r²SCAN+rVV10 predicts that a bilayer of GaSe-type In2SSe (S-In-In-Se from the bottom) on GaSe-type In2SSe (Se-In-In-S from the bottom) with its upper layer shifted 1/6 of the cell's long diagonal from AbbA AbbA stacking (sites lettered from the bottom, anions in capitals, AbbA BccB is at 1/3) (remark: not checked against measurements) has a stacking energy relative to AbbA BccB of 62.76 meV per unit cell, an interlayer distance between facing atomic planes of 3.441 angstrom and an electrostatic potential of the top vacuum region relative to the bottom one of 6.6 mV.

HSE06-D3(BJ) on r²SCAN+rVV10 geometries predicts that a bilayer of GaSe-type In2SeTe (Te-In-In-Se from the bottom) on GaSe-type In2SeTe (Se-In-In-Te from the bottom) in AbbA AbbA stacking (stacking written from the bottom layer up, anion sites capitalized) (remark: not checked against measurements; sensitive to the layer spacing, which this method didn't relax) has a stacking energy relative to AbbA BccB of 161.95 meV per unit cell.